Computed values

## AsGaInP(010) surface [Pmm2, No. 25], 6.1 Å thin film
HSE06 results
surface energy: 0.7 J/m²

## KLiO₂Zn(110) surface [C2/m, No. 12], 9.4 Å thin film
HISS results
remark: doubtful: it includes the strain energy of another functional's geometry
surface energy: 1.0 J/m²

## AlTi₂(001) surface [Pnma, No. 62], 12.6 Å thin film
HSEsol results
remark: doubtful: it includes the strain energy of another functional's geometry
surface energy: 2.2 J/m²

## NbIrCuAl [F-43m], (110) surface, 8.7 Å film
PET-OMat-S+D3(BJ) (machine-learned potential) results
surface energy: 2.5 J/m²

## RbK2I3 [P-3m1], (10-10) surface, 13.1 Å film
r²SCAN+rVV10+SOC results
remark: doubtful: it includes the strain energy of another functional's geometry
surface energy: 0.3 J/m²

## CoTi₄Zn₃(110) surface [P4/mmm, No. 123], 8.5 Å thin film
r2SCAN results
remark: doubtful
surface energy: 1.7 J/m²

## Cd₄MgTe₅(112̄0) surface [R3m, No. 160], 9.2 Å thin film
PBEsol+D3 results
remark: doubtful: it includes the strain energy of another functional's geometry
surface energy: 0.4 J/m²

## MoNbTi(112̄0) surface [P3m1, No. 156], 6.7 Å thin film
HSE03+SOC results
remark: doubtful: it includes the strain energy of another functional's geometry
surface energy: 2.5 J/m²